Simulation summary

Task: estimate the r²SCAN result for Zn<sub>3</sub>HgSTe<sub>3</sub>(11-20) in P3m1 (8.5-Å-thick slab).
Answer: mean distance to the nearest neighbour 2.506 Å, distance between the film's outermost nuclei 7.551 Å and shortest distance between two atoms 2.244 Å

Task: estimate the r²SCAN result for the (100) surface of LaRh2B2N in I4/mmm (5.8 Å film).
Answer: mean distance to the nearest neighbour 1.891 Å, distance between the film's outermost nuclei 3.794 Å and shortest distance between two atoms 1.404 Å

Q: What does r²SCAN give for Cd<sub>2</sub>SeTe(100) in P4/nmm (4.2-Å-thick slab)?
A: The mean distance to the nearest neighbour is 2.687 Å, the distance between the film's outermost nuclei is 2.812 Å and the shortest distance between two atoms is 2.604 Å.

Task: estimate the HSE06+D3 result for a nanosheet of Ca<sub>2</sub>PbI<sub>6</sub> (calcium lead iodide) in P-31m (1 ML).
Answer: mean distance to the nearest neighbour 3.160 Å, height between the outermost atoms 3.567 Å and lattice constant a 7.896 Å

Q: What does r²SCAN give for the (010) surface of TiWB<sub>2</sub> (titanium tungsten boride) in Pmc2<sub>1</sub> (4.5-Å-thick slab)?
A: The mean distance to the nearest neighbour is 2.004 Å, the distance between the film's outermost nuclei is 3.030 Å and the shortest distance between two atoms is 1.788 Å.

Q: What does GGA-PBEsol give for the (10-10) surface of Co-Zn-Ga compound Co<sub>4</sub>ZnGa<sub>3</sub> in R-3m (5.8-Å-thick slab)?
A: The mean distance to the nearest neighbour is 2.382 Å, the distance between the film's outermost nuclei is 4.806 Å and the shortest distance between two atoms is 2.271 Å.

Task: estimate the GGA-PBEsol result for the (100) surface of NpAsTe in P4/nmm (6.1 Å film).
Answer: mean distance to the nearest neighbour 2.925 Å, distance between the film's outermost nuclei 4.211 Å and shortest distance between two atoms 2.765 Å

Q: What does r²SCAN give for the (110) surface of Ru-Rh-Al compound RuRhAl<sub>2</sub> in Fm-3m (4.2-Å-thick slab)?
A: The mean distance to the nearest neighbour is 2.527 Å, the distance between the film's outermost nuclei is 2.093 Å and the shortest distance between two atoms is 2.525 Å.

Task: estimate the r²SCAN result for the (11-20) surface of WMo2Ru3 in P-6m2 (5.5 Å film).
Answer: mean distance to the nearest neighbour 2.572 Å, distance between the film's outermost nuclei 3.792 Å and shortest distance between two atoms 2.552 Å

Q: What does HSE give for the (010) surface of InGa<sub>4</sub>AlSb<sub>6</sub> (indium gallium aluminum antimonide) in Cm (13.1-Å-thick slab)?
A: The mean distance to the nearest neighbour is 2.654 Å, the distance between the film's outermost nuclei is 11.75 Å and the shortest distance between two atoms is 2.606 Å.

Task: estimate the r²SCAN result for the (0001) surface of Mn-Ni compound MnNi<sub>3</sub> in P6<sub>3</sub>/mmc (6.1-Å-thick slab).
Answer: mean distance to the nearest neighbour 2.470 Å, distance between the film's outermost nuclei 4.125 Å and shortest distance between two atoms 2.456 Å

Q: What does r²SCAN give for the (100) surface of Ti-Zn-Al compound Ti<sub>2</sub>ZnAl<sub>3</sub> in Cmmm (5.8-Å-thick slab)?
A: The mean distance to the nearest neighbour is 2.723 Å, the distance between the film's outermost nuclei is 3.966 Å and the shortest distance between two atoms is 2.704 Å.

Task: estimate the r²SCAN result for the (110) surface of LiScIrSb (lithium scandium iridium antimonide) in F-43m (11.3-Å-thick slab).
Answer: mean distance to the nearest neighbour 2.675 Å, distance between the film's outermost nuclei 12.09 Å and shortest distance between two atoms 2.541 Å

Task: estimate the GGA-PBEsol result for a (010) film of MgSc3Zn (about 10 Å thick ({001} on the underlying tetragonal axes), with Y for the outermost Sc).
Answer: mean distance to the nearest neighbour 2.971 Å, height between the outermost atoms 7.522 Å and distance from a replaced site to the nearest atom of the rest of the film 3.079 Å

Task: estimate the r²SCAN result for the (100) surface of Ti-Pd-Au compound TiPdAu<sub>2</sub> in Pmmn (9.4-Å-thick slab).
Answer: mean distance to the nearest neighbour 2.677 Å, distance between the film's outermost nuclei 7.234 Å and shortest distance between two atoms 2.607 Å

Q: What does GGA-PBEsol give for the (10-11) surface of MnFe<sub>6</sub>Ge<sub>6</sub> (manganese iron germanide) in P6/mmm (11.3-Å-thick slab)?
A: The mean distance to the nearest neighbour is 2.422 Å, the distance between the film's outermost nuclei is 10.19 Å and the shortest distance between two atoms is 2.299 Å.

Task: estimate the r²SCAN result for the (100) surface of BaLaFeO<sub>4</sub> (barium lanthanum iron oxide) in I4mm (9.4-Å-thick slab).
Answer: mean distance to the nearest neighbour 2.126 Å, distance between the film's outermost nuclei 8.037 Å and shortest distance between two atoms 1.904 Å

Q: What does r²SCAN give for the (110) surface of Au-Zn-Al compound Au<sub>5</sub>Zn<sub>4</sub>Al in P4/mmm (4.5-Å-thick slab)?
A: The mean distance to the nearest neighbour is 2.666 Å, the distance between the film's outermost nuclei is 2.586 Å and the shortest distance between two atoms is 2.644 Å.

Task: estimate the r²SCAN result for the (110) surface of Mg-Ga compound MgGa<sub>2</sub> in I4/mmm (6.4-Å-thick slab).
Answer: mean distance to the nearest neighbour 2.819 Å, distance between the film's outermost nuclei 4.419 Å and shortest distance between two atoms 2.710 Å

Task: estimate the r²SCAN result for the (110) surface of Mg4Ag5Sn in P4/mmm (9.6 Å film).
Answer: mean distance to the nearest neighbour 2.830 Å, distance between the film's outermost nuclei 7.645 Å and shortest distance between two atoms 2.780 Å

Q: What does GGA-PBEsol give for the (101) surface of Pt-Zn-Ga compound Pt<sub>5</sub>Zn<sub>4</sub>Ga in P4/mmm (11.2-Å-thick slab)?
A: The mean distance to the nearest neighbour is 2.568 Å, the distance between the film's outermost nuclei is 10.94 Å and the shortest distance between two atoms is 2.454 Å.

Q: What does r²SCAN give for the (110) surface of ZnTe in F-43m (17.1 Å film)?
A: The mean distance to the nearest neighbour is 2.622 Å, the distance between the film's outermost nuclei is 15.54 Å and the shortest distance between two atoms is 2.584 Å.

Task: estimate the r²SCAN result for the (101) surface of Y-Sc-Ag compound Y<sub>3</sub>ScAg<sub>2</sub> in P4/mmm (17.0-Å-thick slab).
Answer: mean distance to the nearest neighbour 3.108 Å, distance between the film's outermost nuclei 15.76 Å and shortest distance between two atoms 2.977 Å

Task: estimate the r²SCAN result for the (010) surface of Sr2Bi2O2Te3 in C2/m (8.5 Å film).
Answer: mean distance to the nearest neighbour 2.438 Å, distance between the film's outermost nuclei 6.512 Å and shortest distance between two atoms 2.062 Å

Task: estimate the GGA-PBEsol result for the (110) surface of Mn-Pt-Pd compound Mn<sub>2</sub>PtPd in Pmmm (4.4-Å-thick slab) (remark: not the ground state).
Answer: mean distance to the nearest neighbour 2.586 Å, distance between the film's outermost nuclei 2.349 Å and shortest distance between two atoms 2.579 Å

Task: estimate the r²SCAN result for the (101) surface of Mg-Pd-Ag compound MgPd<sub>5</sub>Ag<sub>4</sub> in P4/mmm (9.3-Å-thick slab).
Answer: mean distance to the nearest neighbour 2.723 Å, distance between the film's outermost nuclei 8.651 Å and shortest distance between two atoms 2.646 Å

Q: What does r²SCAN give for the (010) surface of RbKPt<sub>2</sub>O<sub>4</sub> (rubidium potassium platinum oxide) in Amm2 (4.7-Å-thick slab)?
A: The mean distance to the nearest neighbour is 2.132 Å, the distance between the film's outermost nuclei is 2.985 Å and the shortest distance between two atoms is 1.961 Å.

Task: estimate the r²SCAN result for the (10-10) surface of Lu-Au-In compound LuAuIn in P-62m (6.7-Å-thick slab).
Answer: mean distance to the nearest neighbour 2.862 Å, distance between the film's outermost nuclei 5.051 Å and shortest distance between two atoms 2.794 Å

Q: What does r²SCAN give for the (111) surface of In-Sn compound In<sub>3</sub>Sn in Pm-3m (13.6-Å-thick slab)?
A: The mean distance to the nearest neighbour is 3.307 Å, the distance between the film's outermost nuclei is 11.00 Å and the shortest distance between two atoms is 3.275 Å.

Q: What does r²SCAN give for the (100) surface of Ni-Al compound Ni<sub>3</sub>Al<sub>2</sub> in Fdd2 (6.3-Å-thick slab)?
A: The mean distance to the nearest neighbour is 2.361 Å.

Task: estimate the GGA-PBEsol result for the (010) surface of Ni3Cu in C2/m (4.9 Å film).
Answer: mean distance to the nearest neighbour 2.381 Å, distance between the film's outermost nuclei 3.698 Å and shortest distance between two atoms 2.362 Å

Q: What does r²SCAN give for the (110) surface of Ca-Y-Au-Sn compound CaYAuSn in F-43m (12.9-Å-thick slab)?
A: The mean distance to the nearest neighbour is 3.065 Å, the distance between the film's outermost nuclei is 10.90 Å and the shortest distance between two atoms is 2.926 Å.